Computed values

formula & space group & method & formation energy [eV/atom] \\
\hline
Ti4NbCN4 & P63/mmc & r²SCAN & -1.64 \\
Rb$_4$KTlCd$_2$Ga$_2$Se$_8$ & P2$_1$ & HSE06 & -1.02 \\
zirconium (Zr) & R$\bar{3}$m & r2SCAN+D4 & 0.05 \\
La$_2$TaNbO$_2$N$_4$ & P1 & r²SCAN & -2.18 \\
Sc$_5$CN$_4$ & I4/m & r²SCAN & -1.76 \\
Li$_2$PdAs & F$\bar{4}$3m & r²SCAN & -0.68 \\
Hg$_3$CdO$_4$ & I$\bar{4}$2m & r²SCAN & -0.44 \\
ScZrNb$_2$N$_4$ & R$\bar{3}$m & r²SCAN & -1.64 \\
Zn$_2$Sn$_5$As$_8$ & P$\bar{4}$2m & r2SCAN+rVV10 & -0.16 \\
VBO4 & I-4 & r2SCAN+U & -2.42 \\
Ga4Al & I4/m & GGA-PBEsol & 0.03 \\
BaScSnWO$_5$N & Cm & r²SCAN & -2.38 \\
RbCu$_2$VTe$_4$ & Ama2 & r2SCAN+rVV10 & -0.51 \\
Na$_2$CdSnTe$_4$ & I$\bar{4}$2m & HSE06+D3 & -0.52 \\
Zn$_3$Ru$_8$Te$_{19}$ & Pmn2$_1$ & r²SCAN & -0.39 \\
Cu$_5$O$_2$(PO$_4$)$_2$ & P$\bar{1}$ & r2SCAN+U & -1.54 \\
Ru3OsGa4Al4 & P4mm & r²SCAN & -0.54 \\
Rh$_2$B & Fm$\bar{3}$m & GGA-PBEsol & -0.14 \\
ZnTi4N5 & I4/m & r²SCAN & -1.55 \\
NiGeO$_3$ & Pnma & r2SCAN+U & -1.65 \\
AgScSi2O6 & C2/c & r²SCAN & -2.82 \\
NaBiSe$_2$ & R$\bar{3}$m & r2SCAN+rVV10 & -0.86 \\
La$_2$Bi$_2$O$_7$ & Fd$\bar{3}$m & r²SCAN & -2.30 \\
4H-barium ruthenium trioxide & P6$_3$/mmc & r²SCAN & -2.05 \\